Calculated properties

Task: estimate the transition-state theory on optB88-vdW//r2SCAN+rVV10 (no better than guessing on published processes) result for the initial uptake of MoCl5 after the inhibitor trimethoxy(propyl)silane (100 Pa; a layer with a one-molecule gap in each cell wherever it stays) on bare TiN(100) vs. amorphous SiO2 (4.1 OH nm⁻²) (precursor at 10 Pa) (remark: r2SCAN+rVV10 missed its lab check on sticking probabilities; first steps on ideal surfaces, not a film's selectivity; one patch of a glass that a learned potential made; the slab has a lower form; this approach missed its lab check on selectivity; uptake on SiO2 may be too low; uptake on TiN(100) may be too high).
Answer: log₁₀ of the uptake-rate ratio of TiN(100) to SiO2 at 250 °C 2.3, log₁₀ of the uptake-rate ratio of TiN(100) to SiO2 at 400 °C 2.9 and log₁₀ of the uptake-rate ratio of TiN(100) to SiO2 at 550 °C 1.0